First-principles data

Calculations on a Va_Mg⁰ center in FeMgF4 (C2/c) (Mg-rich) with r2SCAN+U yield a formation enthalpy of 7.1 eV.
With r2SCAN+U, we obtain for a Va_O⁰ center in bunsenite (NiO) (O-rich) a formation enthalpy of 4.6 eV.